DFT results

GGA-PBEsol gives randomly placed Al vacancies in Mo3Al (space group Pm-3n) (12.0 per 100 lattice sites, or 48% of the Al sites) a N(EF) of 0.83 states/(eV atom).
RPBE on r²SCAN+rVV10 geometries gives a shorted capacitor of polar (Pca21) Hf0.5Zr0.5O2 (111) between Rh(111) electrodes (6 cation planes thick, ordered alloy, fcc Rh strained to fit the film, abrupt single-domain model, polarization counted from cubic fluorite, polarized from bottom to top, with one O vacancy in the outermost layer at the bottom interface, one per 45 Å², neutral cell) (remark: not checked against measurements) a VFE (uncorrected, relative to O2 at 0 K) of 2.60 eV.
r²SCAN+rVV10 gives fluorinated wurtzite ZnO(0001) (5.6 bridging F/nm²) after adsorption of 0.9 HF/nm² (surface unit cell of 1.08 nm²) (remark: a rebuilt layer, which a real surface needn't reach; from a provisional projection; the polar slab has an unscreened field) a mean fluorine–zinc ICOHP for added fluorine that is 4-fold coordinated by zinc and sits over 0.6 Å below at least one of those atoms of -0.86 eV and a bond order (ICOBI) averaged over the bonds from added F to its Zn neighbours (4 bonded, one or more over 0.6 Å higher than the F) of 0.09.
PBEsol on HSE06 geometries gives a Si-on-N antisite (SiN) in beta-Si3N4 (space group P63/m, hexagonal) (charge +2, spin 1/2, on the N site with 3 Si at a mean 1.73 Å, about C1 symmetry, nucleus: N with 3 Si at 1.68 to 1.75 Å, 3.03 Å from the atom with the most spin) a ¹⁴N isotropic hyperfine coupling constant of 14.9 MHz, a nitrogen-14 anisotropic hyperfine parameter (A∥ − a)/2 of 4.79 MHz, a CQ(¹⁴N) of -1.56 MHz and a net unpaired spin inside the atomic Voronoi polyhedron of 0.092 electrons.
PBEsol ΔSCF on r²SCAN+rVV10 geometries predicts that a Cl atom (bonded to Si, and to Si of the surface) of intact adsorbed Si2Cl6 on Si(100)-p(2×2) (clean, buckled dimers) (surface coverage 0.85 nm⁻²) (remark: its lab check passed, but had no case like this; at best metastable, as a reacted form is lower) has a Cl 2p3/2 core-level binding energy (CLBE, from the surface's pre-adsorption vacuum level, aligned to one measured peak) of 204.92 eV.
transition-state theory on rev-vdW-DF2//r²SCAN+rVV10 gives the reaction Ru(CO)3(tmm·H)* + H2 → RuH(CO)3* + tmm·H2 on a-SiO2 (4.1 OH/nm²) after the reaction O-H* + Ru(tmm)(CO)3 → O-Ru(CO)3(tmm·H)* (1.45 nm² supercell, gas pressure 10 Pa) (remark: not checked against measurements; one patch of a glass that a learned potential made; the slab has a lower form) an activation energy of the reaction from the adsorbed state, from the local Arrhenius slope at 250 °C of 1.17 eV, a log10 of the first-order rate constant for reaction of the adsorbed species, in s⁻¹, at 250 °C of 0.6, a log10 of the rate constant of the reverse reaction in s⁻¹ at 250 °C of 6.1, an EA (Arrhenius) for volatile product desorption at 250 °C of 0.36 eV, a log10 k in s⁻¹ for the product desorption step at 250 °C of 12.5 and a log10 of the reaction probability per surface collision at 250 °C of -12.8.
r²SCAN with semicore states predicts that an O atom (bonded to 1 In and 3 Zn at 1.95 to 2.25 Å) in amorphous ternary oxide containing indium and zinc in a mole ratio of 1 to 3 (pristine, quenched model 3) (remark: such values missed their lab check; a learned potential made the glass) has an oxygen-17 quadrupolar coupling C_Q of -1.11 MHz.
optB88-vdW//rev-vdW-DF2 gives the surface reaction Al(CH3)2(ads) + TaI5(ads) → Al(CH3)2I(ads) + TaI4(ads) on Al-terminated Al3Ta(110) (remark: this method puts whole depositions too far uphill) a reaction energy E_rxn, non-interacting separate adsorbates of -1.55 eV.